PBEsol run on Si8CGe7 (Cm, monoclinic), substitutional boron impurity at the silicon site (site 6 of 6), 1 in 24 finished: DOS within ~0.4 eV of E_F = 0.108 states/eV per atom
PET-OMat-S (machine-learned potential) run on Mn2Pd3Ag4Au2 (C2/m) finished: isotropic shear modulus μ (Hill approximation) = 39.77 GPa, VRH Young's modulus = 107.0 GPa, largest normal-mode wavenumber at the simulation cell's Brillouin-zone center = 178.3 cm-1, mixing energy relative to Mn2Pd3Au6 and Mn2Pd3Ag6 in the C2/m structure = -19.77 meV per atom, Voigt-Reuss-Hill Poisson ratio ν_VRH = 0.345, polycrystalline longitudinal elastic wave velocity v_l = 3.828 km/s
r²SCAN run on In2GaP2Sb (Cm, monoclinic) finished: mean atomic volume = 27 Å³ per atom
HSE06 run on HfPdAgIn (F-43m, cubic), (110)-oriented surface, 9.3 Å film (remark: doubtful: it includes the strain energy of another functional's geometry) finished: E_surf = 1.4 J m-2
PBEsol run on ordered K0.5Na0.5CdSb (P-3m1, trigonal), (11-20)-oriented surface, 4.8 Å film finished: IP = 3.8 eV
PET-OMat-S (machine-learned potential) run on BaCuSb (P6_3/mmc, hexagonal) finished: mean atomic volume = 30 Å³ per atom
PBEsol run on alpha-GeTe, substitutional rhenium impurity at the germanium site, 1 in 27 finished: substitution energy E_sub = 2.8 eV
HSE06 run on Al2BAs3 (Imm2, orthorhombic), (010)-oriented surface, 17.1 Å film finished: IP = 5.0 eV
HSE06 run on CuBiSe2 (Pnma, orthorhombic), substitutional tellurium impurity at the selenium site (4-fold site), 1 in 16 finished: calculated width of the largest electronic gap close to E_F = 1.001 eV, calculated HOMO-LUMO gap = 1.001 eV
r2SCAN+rVV10 run on Ru2NiCu (P4/mmm), (110) surface, 3.6 Å film finished: work function φ = 4.8 eV
PBEsol run on TiIr2Al8 (Immm, orthorhombic) finished: formation energy = -0.6 eV per atom
PBEsol run on ordered In0.75Al0.25As0.25Sb0.75 (P3m1, trigonal), substitutional cadmium impurity at the aluminum site, 1 in 4 finished: substitution energy E_sub = 0.2 eV
MACE-MPA-0 (machine-learned potential) run on GaAsS3Se (P1), neutral Se-on-S antisite (site 2 of 3), 36-atom cell, from the pure elements finished: formation enthalpy = 0.1 eV
HSE06 run on Au3Ag2Bi3 (P6_3/mcm, hexagonal), neutral silver on the gold site, 32-atom cell, from the pure elements (remark: doubtful: it includes the strain energy of another functional's geometry) finished: formation enthalpy = 0.2 eV
HSE06 run on Ni4ZnO5 (Immm, orthorhombic), (001)-oriented surface, 7.3 Å film (remark: not the ground state) finished: highest spin magnetic moment among all atomic sites = 1.717 Bohr magnetons
r²SCAN run on KFeSe2 (C2/c) finished: lattice parameter a = 7.347 Å, b = 11.77 Å, c-axis lattice parameter = 5.659 Å
r²SCAN run on TaMo2BC (Pmc2_1, orthorhombic) finished: mean atomic volume = 12 Å³ per atom
PBEsol run on Rb2ThCl2I4 (C2/m, monoclinic), neutral rubidium vacancy, 36-atom cell, from the pure elements finished: formation enthalpy = 4.2 eV
r²SCAN run on ZrTiO4 (P21), (001) surface, 10.2 Å film finished: IP = 4.2 eV
PET-OMat-S (machine-learned potential) run on RhAuCuZn (F-43m, cubic), neutral zinc vacancy, 32-atom cell, from the pure elements finished: formation enthalpy = 1.8 eV
PBEsol run on Ga4N3P (Pm), C substituting for N (site 3 of 3), 1 in 12 finished: calculated HOMO-LUMO gap = 0.000 eV
r²SCAN run on CaBe2Ge2-type YIr2Si2, neutral silicon vacancy (5-fold site), 30-atom cell finished: DOS within ~0.4 eV of E_F = 0.469 states/eV per atom
HSE06 run on Cu2InSeS2 (Cc), (010) surface, 11.6 Å film finished: work function φ = 6.0 eV
r²SCAN run on Ag8Sb (I4/mmm, tetragonal), (100)-oriented surface, 8.7 Å film finished: mean nearest-neighbour distance = 2.817 Å, film thickness (nucleus to nucleus) = 7.113 Å, shortest interatomic distance = 2.780 Å
PBEsol run on Sc2Zn2Sn, film, in (100) orientation,, about 10 Å thick (on the ordered crystal's own axes), with Y for the outermost Sc finished: mean nearest-neighbour distance = 2.680 Å, distance between the outermost atomic planes = 9.127 Å, separation between a replacement atom and the closest atom in the rest of the thin film = 2.936 Å
MS-B86bl run on Zr2Ni4ZnAl (P-3m1, trigonal), (10-10)-oriented surface, 14.1 Å film finished: DOS within ~0.2 eV of E_F = 0.634 states/eV per atom
PBEsol run on B2 MnPd (Pm-3m, cubic), substitutional antimony impurity at the manganese site, 1 in 16 finished: DOS within ~0.4 eV of E_F = 0.608 states/eV per atom, spin polarization near E_F = -1.83 %, total spin moment per cell = 3.489 Bohr magnetons, highest spin magnetic moment among all atomic sites = 3.905 Bohr magnetons
optB88-vdW run on Au4Cu3Zn (C2/m, monoclinic), substitutional cadmium impurity at the copper site (next to 8 Au and 4 Zn), 1 in 12 (remark: doubtful: it includes the strain energy of another functional's geometry) finished: substitution energy E_sub = -0.1 eV
vdW-DF3-opt1 run on Hf6FeNi (I4/mmm, tetragonal), (100)-oriented surface, 11.2 Å film (remark: doubtful: it includes the strain energy of another functional's geometry) finished: E_surf = 1.9 J m-2
HSE06 run on TiRh2Sn (I4/mmm, tetragonal), neutral tin on the titanium site, 32-atom cell (remark: doubtful: the average over energy may be far from the value at the Fermi level itself, and can even change the other way) finished: DOS within ~0.4 eV of E_F = 0.279 states/eV per atom
PBEsol run on AgInSn2 (P4/mmm), (110) surface, 9.3 Å film finished: E_surf = 0.5 J m-2
PBEsol run on NiGe (P4/nmm, tetragonal), (001)-oriented surface, 9.6 Å film (remark: doubtful) finished: DOS within ~0.2 eV of E_F = 0.615 states/eV per atom